Computed values

| formula | symmetry | case | functional | remark | result | experiment |
|---|---|---|---|---|---|---|
| ordered Ba0.5Sr0.5F2 | P4/nmm | (100) slab, 4.2 Å film | HSE06@PBE | - | E_vac − E_VBM 8.6 eV | - |
| Ge2 O6 Ti1 | C222 | - | rigid-ion Morse (force field) | doubtful: the cell and its end members may not have kept one structure | alloy formation enthalpy from the P6222 parent compounds TiO2 and GeO2 0.885 meV/atom | - |
| Br2 I4 Na2 Re1 | - | two-dimensional (2D) nanosheet | PBEsol | doubtful: the cell and its end members may not have kept one structure | mixing energy relative to isostructural Na2ReI6 and Na2ReBr6 sheets 1.792 meV/atom | - |
| Al1 In3 N6 Sc2 | C2/m | (010) slab, 14.4 Å film | HSE06 | - | E_vac − E_VBM 4.3 eV | - |
| As1 H1 O5 Zn2 | P-1 | Si_As defect, 1 in 4 | HSE06+D3(BJ) | doubtful | M_tot per cell 1 μ_B | - |
| K2NiF4-type Ba2ZrS4 | - | (100) slab, 12.3 Å film | PBEsol | - | surface energy σ 0.5 J/m2 | - |
| C7 Ta5 Zr2 | P-1 | - | revPBE | - | density of states within about 0.4 eV of the Fermi energy 0.289 states/eV per atom | - |
| Br1 Mo1 P1 | - | two-dimensional (2D) nanosheet | HSE06 | - | computed maximum gap around the Fermi energy 0.847 eV; computed E_LUMO − E_HOMO 0.847 eV | - |
| gallium nitride | - | (10-10) slab, 11.0 Å film | r²SCAN+D4 | - | E_vac − E_VBM 5.9 eV | GaN (P63mc): ionisation energy 7.5 eV (p-type; sum of electron affinity and band gap) |
| α-germanium nitride | - | C_N defect (site 3 of 4), 1 in 16 | PBE | - | computed E_LUMO − E_HOMO 0.233 eV | - |
| B2 Mg1 O6 Ti1 | R-3 | Zr_Ti defect, 1 in 4 | PBE | - | cell length a 4.716 Å; lattice parameter c 14.93 Å; average nearest-neighbor distance at the 6-coordinate dopant site 2.104 Å; relative change in volume per atom 2.180 % | - |
| δ′-niobium nitride | - | (10-10) slab, 5.2 Å film | PBEsol | doubtful: it includes the strain energy of another functional's geometry | surface energy σ 2.5 J/m2 | - |
| Hf1 O9 Pb3 Ti1 Zr1 | P3m1 | - | HSE06 | - | computed band gap 4.1 eV | - |
| In1 Sb1 Te3 | - | two-dimensional (2D) nanosheet | r²SCAN | doubtful | E_vac − E_VBM 5.4 eV | - |
| WO3 | Cmmm | neutral O vacancy (site 2 of 2), under +0.75% of biaxial strain in the (110) plane, 32-atom cell | PBEsol | - | average outward breathing displacement of the defect's nearest neighbours 0.185 Å; maximum host-atom displacement 0.185 Å | - |
| Se1 Te1 W1 | P63mc | two-dimensional (2D) nanosheet, 4 layers | rev-vdW-DF2 | doubtful | workfunction 5.5 eV | - |